DFT results

fluorinated m-HfO$_2$($\bar{1}$11) at a coverage of 18.3 F atoms nm⁻², N atom (bonded to 2 C and Hf, and to Hf of the surface) of intact adsorbed HfCp(NMe2)3, coverage = 0.76/nm2; r2SCAN ΔSCF on r2SCAN+rVV10 geometries (remark: not checked against measurements; the surface is metastable, as it has a lower form; a bond of the surface opens); core-level N 1s binding-energy shift relative to N bonded to 2 C and Hf in gaseous HfCp(NMe2)3, a mean over 3 such atoms: 2.90 eV; initial state contribution to the N 1s XPS shift relative to N bonded to 2 C and Hf in HfCp(NMe2)3 vapour, mean of 3 such atoms: 3.75 eV; core-hole screening contribution to the nitrogen 1s shift relative to N bonded to 2 C and Hf in gaseous HfCp(NMe2)3, mean of 3 such atoms: -0.85 eV